Computed values

[LAK on r2SCAN geometries] amorphous oxide of Ga and Zn in the atomic ratio 5:1, O atom (bonded to 2 Ga and 1 Zn; 3.53 Å from the defect) at an O vacancy holding one H (charge -1; as H on metal; the missing O was bonded to 2 Ga and 1 Zn; nearest metals Ga at 1.6 Å, Ga at 1.6 Å, Zn at 2.3 Å, Ga at 2.9 Å and Ga at 3.1 Å) (remark: such values missed their lab check; a learned potential made the glass; metals trap two of the electrons; the sign means little, as η is near 1): oxygen-17 quadrupolar coupling C_Q = 4.53 MHz
[HSE06 on r2SCAN geometries] non-crystalline In–Ga–Zn oxide with [In]:[Ga]:[Zn] = 2:3:1, O atom (bonded to 3 In and 1 Ga; 2.56 Å from the defect) at an O vacancy holding two H (charge 0; as two H on metals; the missing O was bonded to 1 In and 2 Ga; nearest metals Ga at 2.0 Å, In at 2.1 Å, Ga at 2.5 Å, In at 3.0 Å and Ga at 3.4 Å) (remark: such values missed their lab check; a learned potential made the glass): oxygen-17 quadrupolar coupling C_Q = -1.70 MHz
[LAK on r2SCAN geometries] non-crystalline In–Ga–Zn oxide with [In]:[Ga]:[Zn] = 1:1:4, O atom (bonded to 1 In and 2 Zn; 3.01 Å from the defect) at an O vacancy (charge 0; the missing O was bonded to 1 In, 1 Ga and 2 Zn; nearest metals Ga at 1.6 Å, Zn at 1.7 Å, In at 2.1 Å, Zn at 2.6 Å and Ga at 3.3 Å) (remark: such values missed their lab check; a learned potential made the glass): oxygen-17 quadrupolar coupling C_Q = 5.01 MHz
[HSE06 on r2SCAN geometries] amorphous oxide of In and Ga in the atomic ratio 3:1, O atom (neighbours In at 2.05 Å (which has 5 O), In at 2.09 Å (5 O), In at 2.19 Å (5 O); 2.44 Å from the defect) at interstitial H (charge -1; as H on metal; nearest metals In at 1.8 Å, In at 1.9 Å, In at 2.9 Å, In at 3.2 Å and In at 3.3 Å) (remark: such values missed their lab check; a learned potential made the glass; usually not the lowest form at this charge): oxygen-17 quadrupolar coupling C_Q = 5.15 MHz, EFG asymmetry parameter η = 0.77
[LAK on r2SCAN geometries] non-crystalline In–Ga–Zn oxide with [In]:[Ga]:[Zn] = 4:2:3, O atom (bonded to 2 In and 1 Ga; 2.74 Å from the defect) at an O vacancy with one H 3.4 Å away (charge -1; as H on metal; the missing O was bonded to 1 In, 1 Ga and 2 Zn; the metals nearest to the vacant site are In at 1.4 Å, In at 2.1 Å, In at 2.1 Å, Zn at 3.0 Å and Ga at 3.4 Å) (remark: such values missed their lab check; a learned potential made the glass; metals trap two of the electrons, and in HSE06 such forms are almost never as stable as charge +1): oxygen-17 quadrupolar coupling C_Q = 4.54 MHz
[LAK on r2SCAN geometries] non-crystalline In–Ga–Zn oxide with [In]:[Ga]:[Zn] = 2:1:1, O atom (bonded to 3 Ga; 3.27 Å from the defect) at an O vacancy holding one H (charge -1; as H on metal; the missing O was bonded to 1 In, 1 Ga and 1 Zn; nearest metals Zn at 1.5 Å, Ga at 1.8 Å, In at 2.0 Å, Ga at 2.7 Å and Zn at 3.5 Å) (remark: such values missed their lab check; a learned potential made the glass; the structure isn't a minimum in HSE06; it may ionize in a larger cell; metals trap two of the electrons, and in HSE06 such forms are almost never as stable as charge +1): oxygen-17 quadrupolar coupling C_Q = 3.79 MHz
[LAK on r2SCAN geometries] amorphous oxide of Ga and Zn in the atomic ratio 1:2, O atom (bonded to 1 Ga and 3 Zn; 3.16 Å from the defect) at an O vacancy holding two H (charge 0; as two H on metals; the missing O was bonded to 4 Zn; nearest metals Zn at 1.6 Å, Zn at 1.8 Å, Zn at 2.3 Å, Zn at 2.6 Å and Zn at 3.4 Å) (remark: such values missed their lab check; a learned potential made the glass): oxygen-17 quadrupolar coupling C_Q = 3.12 MHz
[DFT (r2SCAN)] amorphous Ga2O3, O atom (bonded to 2 Ga at 1.76 to 1.78 Å), defect-free, quenched sample 5 (remark: such values missed their lab check; a learned potential made the glass): oxygen-17 quadrupolar coupling C_Q = -6.25 MHz, EFG asymmetry parameter η = 0.32